Simulation summary

RuPtGaAl (F-43m) by revTPSS → formation energy -0.7 eV/atom
NiGa2S4 (C2/m) by LDA (remark: doubtful: it includes the strain energy of another functional's geometry) → formation energy -0.6 eV/atom